When CsTh4IrSi11 (#187) is calculated with r²SCAN, the density is 5.99 g/cm^3, the energy relative to competing phases is 167 meV atom⁻¹, the E_coh is 5.31 eV per atom and the density of states at the Fermi level is 0.48 per eV per atom. We ran r²SCAN+U on Co6O7(OH)5 (#1) and found that its density is 5.47 g/cm^3. We ran r²SCAN+rVV10 on Cu2Hg2CdBe3Al2Te10 (#5) and found that its density is 6.02 g/cm^3, its energy relative to competing phases is 13 meV atom⁻¹ and its E_coh is 3.12 eV per atom. We ran GGA-PBEsol on ZnTeO4 (#13) and found that its density is 6.36 g/cm^3 and its energy relative to competing phases is -18 meV atom⁻¹. We ran GGA-PBEsol on Th2PO2 (#164) and found that its density is 9.57 g/cm^3, its energy relative to competing phases is 33 meV atom⁻¹ and its density of states at the Fermi level is 0.24 per eV per atom. We ran r²SCAN on Y3TaO7 (Cmcm) and found that its density is 6.41 g/cm^3, its energy relative to competing phases is -10 meV atom⁻¹ and its E_coh is 7.37 eV per atom. We ran r²SCAN on Al24SnGe4TcO48 (#5) and found that its density is 4.06 g/cm^3, its energy relative to competing phases is 26 meV atom⁻¹ and its E_coh is 6.11 eV per atom. We ran r²SCAN+rVV10 on MgBeC (#129) and found that its density is 2.78 g/cm^3, its energy relative to competing phases is 176 meV atom⁻¹ and its E_coh is 4.44 eV per atom. We ran r²SCAN on Ba5W4O15 (#164) and found that its density is 8.34 g/cm^3, its energy relative to competing phases is 52 meV atom⁻¹, its E_coh is 6.31 eV per atom and its density of states at the Fermi level is 0.12 per eV per atom. We ran r²SCAN+rVV10 on Tl3SbS3 (R3m) and found that its density is 7.06 g/cm^3, its energy relative to competing phases is 55 meV atom⁻¹ and its E_coh is 3.10 eV per atom. We ran r²SCAN on Ni7Zn6Ge2 (R-3m) and found that its density is 8.55 g/cm^3, its energy relative to competing phases is 20 meV atom⁻¹, its E_coh is 3.51 eV per atom and its density of states at the Fermi level is 0.41 per eV per atom. Measurements on Ni7Zn6Ge2 (filled Ni2Ti type, Fd-3m) find a density of 8.35 g/cm³ (X-ray density, X-ray diffraction). When LiCuSnTe2 (#62) is calculated with r²SCAN+rVV10, the density is 5.97 g/cm^3, the energy relative to competing phases is 65 meV atom⁻¹ and the E_coh is 3.25 eV per atom.